Calculated properties

Compound & Symmetry & Case & Method & Remark & Result \\
\hline
amorphous GeS2 & - & one HCl molecule, at one cell's lowest site, centred 3.56 Å from the nearest atom of the undisturbed glass, closest contact H to S 2.33 Å & PBE0-D3(BJ) on r²SCAN+rVV10 geometries & not checked against measurements; a learned potential made the glass; for the intact gas, which may also react with the glass & E(host + dissolved gas) − E(host) − E(free gas) -0.46 eV \\
iridium dioxide & P4$_2$/mnm & Sc$_{\mathrm{Ir}}$, rich limits set by the pure elements or spontaneous vacancies, ignoring other compounds & PBEsol on r²SCAN geometries & not checked against measurements & Sc impurity formation energy in the Ir-rich limit, referenced to bulk Sc -6.50 eV; Sc impurity formation energy in the O-rich limit, referenced to bulk Sc -9.16 eV \\
titanium diboride & P6/mmm & Zr$_{\mathrm{Ti}}$, rich limits set by the pure elements or spontaneous vacancies, ignoring other compounds & r²SCAN & not checked against measurements; may not be converged with the cell's size & Zr impurity formation energy in the Ti-rich limit, referenced to bulk Zr 0.75 eV; Zr impurity formation energy in the B-rich limit, referenced to bulk Zr -2.61 eV \\
titanium monocarbide & Fm$\bar{3}$m & F bound to the Ti vacancy, F next to 5 Ti and 2 C, host C displaced off the lattice sites, including the vacancy's formation, F taken from F2 gas, removed Ti referred to the pure element & r²SCAN+rVV10 on rescaled r²SCAN geometries & not checked against measurements & solution energy E$_{sol}$ excluding zero-point energy 1.76 eV; heat of solution with the ZPE correction calculated in r2SCAN 1.79 eV \\
trinickel silicide & Pm$\bar{3}$m & Ti$_{\mathrm{Si}}$ & RPBE on r²SCAN geometries & not checked against measurements & defect formation energy of dissolved Ti, chemical potentials fixed by bulk Ti and bulk Si 0.09 eV \\
zirconium boride & P6/mmm & Li$_{\mathrm{Zr}}$ & r²SCAN & not checked against measurements; may not be converged with the cell's size & defect formation energy of dissolved Li, chemical potentials fixed by bulk Li and bulk Zr 2.95 eV \\
BSG (Si$_{30}$B$_8$O$_{72}$, B:Si = 4:15) & - & one He atom, at one cell's lowest site, centred 2.92 Å from the nearest atom of the undisturbed glass, closest contact He to O 2.93 Å & r²SCAN on r²SCAN+rVV10 geometries & not checked against measurements; the glass is a bond-switching model & E(host + dissolved gas) − E(host) − E(free gas) 0.00 eV \\
molybdenum monocarbide & P$\bar{6}$m2 & Be$_{\mathrm{i}}$ & RPBE on r²SCAN geometries & not checked against measurements & E$_{sol}$(Be) vs. bulk Be 0.46 eV \\
titanium silicocarbide & P6$_3$/mmc & Ir$_{\mathrm{Ti}}$, the lowest of the inequivalent sites & PBEsol on r²SCAN geometries & not checked against measurements & defect formation energy of dissolved Ir, chemical potentials fixed by bulk Ir and bulk Ti 2.17 eV \\
excess Na atom in non-crystalline Sc$_2$O$_3$ & - & charge +1, Fermi level at mid-gap, mean over cells' lowest sites & r²SCAN+rVV10 on r²SCAN geometries & not checked against measurements; a learned potential made the glass & solution energy with bulk sodium as the reference state -1.21 eV; incorporation energy relative to an isolated Na atom -2.34 eV \\
zirconium mononitride & Fm$\bar{3}$m & Ge$_{\mathrm{N}}$ & optB86b-vdW on r²SCAN geometries & not checked against measurements & Ge impurity formation energy, referenced to bulk Ge and N$_2$ 6.05 eV \\
titanium disilicide & Cmcm & Mg$_{\mathrm{Si}}$, the lowest of the inequivalent sites & RPBE on r²SCAN geometries & not checked against measurements & defect formation energy of dissolved Mg, chemical potentials fixed by bulk Mg and bulk Si 0.73 eV \\
rhodium monosilicide & Pnma & Mg$_{\mathrm{Rh}}$ & RPBE on r²SCAN geometries & not checked against measurements & defect formation energy of dissolved Mg, chemical potentials fixed by bulk Mg and bulk Rh 1.94 eV \\
Hf & P63/mmc & interstitial Ag & optB86b-vdW on r²SCAN geometries & not checked against measurements & E$_{sol}$(Ag) vs. bulk Ag 3.50 eV \\
cobalt disilicide & Fm$\bar{3}$m & Cr$_{\mathrm{Co}}$ & r²SCAN & not checked against measurements & defect formation energy of dissolved Cr, chemical potentials fixed by bulk Cr and bulk Co 2.44 eV \\
niobium disilicide & P6$_2$22 & Ag$_{\mathrm{Nb}}$ & PBEsol on r²SCAN geometries & not checked against measurements & defect formation energy of dissolved Ag, chemical potentials fixed by bulk Ag and bulk Nb 3.64 eV \\
Ni$_2$Al$_3$ & P$\bar{3}$m1 & Ar bound to the Al vacancy, the lowest of the inequivalent Al sites, Ar next to 5 Al and 2 Ni, host Ni displaced off the lattice sites, including the vacancy's formation, Ar taken from Ar gas, removed Al referred to the pure element & PBEsol on rescaled r²SCAN geometries & not checked against measurements & solution energy E$_{sol}$ excluding zero-point energy 6.06 eV; heat of solution with the ZPE correction calculated in r2SCAN 6.09 eV \\
single Ag interstitial in amorphous sp² BN & - & charge +1, Fermi level at mid-gap, mean over cells' lowest sites & r²SCAN & not checked against measurements; the glass is a bond-switching model; the glass settled further in some cells & solution energy with bulk silver as the reference state 1.27 eV; incorporation energy relative to an isolated Ag atom -1.60 eV \\
extra Mo atom in ordinary-density amorphous SiO$_2$ built by bond switching & - & charge +1, Fermi level at mid-gap, mean over cells' lowest sites & PBEsol on r²SCAN geometries & not checked against measurements; the glass is a bond-switching model & solution energy with bulk molybdenum as the reference state 5.53 eV; incorporation energy relative to an isolated Mo atom -1.59 eV \\
Ti$_2$AlC & P6$_3$/mmc & Ir$_{\mathrm{Ti}}$ & optB86b-vdW on r²SCAN geometries & not checked against measurements & defect formation energy of dissolved Ir, chemical potentials fixed by bulk Ir and bulk Ti 1.15 eV \\
Mo$_3$Al & Pm$\bar{3}$n & Ga$_{\mathrm{Mo}}$, rich limits set by the pure elements or spontaneous vacancies, ignoring other compounds & optB86b-vdW on r²SCAN geometries & not checked against measurements & Ga impurity formation energy in the Mo-rich limit, referenced to bulk Ga 1.32 eV; Ga impurity formation energy in the Al-rich limit, referenced to bulk Ga 1.02 eV \\
an extra Sn atom in amorphous Ni50Ta50 & - & relaxed from the largest voids, mean over sites & RPBE on r²SCAN geometries & not checked against measurements; a learned potential made the glass & solution energy with bulk tin as the reference state 0.84 eV \\
ZrSi2 & Cmcm & interstitial Ni & r²SCAN & not checked against measurements & E$_{sol}$(Ni) vs. bulk Ni -1.11 eV \\
excess Co atom in non-crystalline Sc$_2$O$_3$ & - & charge +1, Fermi level at mid-gap, mean over cells' lowest sites & r²SCAN+rVV10 on r²SCAN geometries & not checked against measurements; a learned potential made the glass & solution energy with bulk cobalt as the reference state 0.95 eV; incorporation energy relative to an isolated Co atom -3.94 eV \\